## orthorhombic Y5In2O2(010) [Imma]
r²SCAN results
surface energy σ: 0.92 J m⁻²

## Hf2TaPt6 [P4/mmm], (101) surface
r²SCAN results
surface energy σ: 2.39 J m⁻²

## monoclinic CsAlSe2(010) [C2/c]
r²SCAN results
surface energy σ: 0.10 J m⁻²

## hexagonal BaLaY3Si3O13(10-10) [P63]
r²SCAN results
surface energy σ: 1.51 J m⁻²

## cubic CsK2As(100) [Fm-3m]
r2SCAN+rVV10 results
surface energy σ: 0.36 J m⁻²

## orthorhombic Pb2Ta2O7(110) [Cmc21]
r²SCAN results
surface energy σ: 0.74 J m⁻²

## tetragonal HoRuAsO(001) [P4/nmm]
r²SCAN results
surface energy σ: 1.22 J m⁻²

## trirutile Ta2VO6(110)
r²SCAN results
surface energy σ: 1.15 J m⁻²

## MgIn2SnN4 [Pmn21], (110) surface
r2SCAN+rVV10 results
surface energy σ: 1.66 J m⁻²

## LaGdAl2O6 [R32], (11-20) surface
r²SCAN results
surface energy σ: 1.54 J m⁻²

## cubic In3GeO6(110) [Ia-3]
r²SCAN results
remark: perhaps lowered by a distortion
surface energy σ: 0.39 J m⁻²

## tetragonal NiAlSi(112) [P4/nmm], treated as non-magnetic
r²SCAN results
surface energy σ: 1.71 J m⁻²

## monoclinic Hf3CN(131) [C2/m]
r²SCAN results
surface energy σ: 1.94 J m⁻²

## half-Heusler LuPtSb(331)
r²SCAN results
remark: may be polar
surface energy σ: 1.44 J m⁻²

## TiMnCo4Zn2 [P4/mmm], (110) surface
GGA-PBEsol results
surface energy σ: 2.63 J m⁻²

## tetragonal CaAu2Si2(102) [I4/mmm]
GGA-PBEsol results
surface energy σ: 1.02 J m⁻²

## Sr7Ag3 [P63mc], (10-11) surface
r²SCAN results
surface energy σ: 0.48 J m⁻²

## rhombohedral YScN2(10-14) [R-3m]
r²SCAN results
surface energy σ: 1.16 J m⁻²

## tetragonal TaW(102) [P4/nmm]
r²SCAN results
surface energy σ: 3.07 J m⁻²

## trigonal MgAl4Ti5N10(0001) [P3m1]
r²SCAN results
surface energy σ: 2.15 J m⁻²

## tetragonal BaLa2S2F4(110) [I4/mmm]
r²SCAN results
remark: may be polar
surface energy σ: 1.35 J m⁻²

## TlNbSe3 [P21/c], (100) surface
r2SCAN+rVV10 results
surface energy σ: 0.39 J m⁻²

## tetragonal Sr2TiTaO6(110) [I4/m]
r2SCAN+D3 results
surface energy σ: 1.58 J m⁻²

## tetragonal GaSbS4(211) [I-4]
r2SCAN+rVV10 results
surface energy σ: 0.44 J m⁻²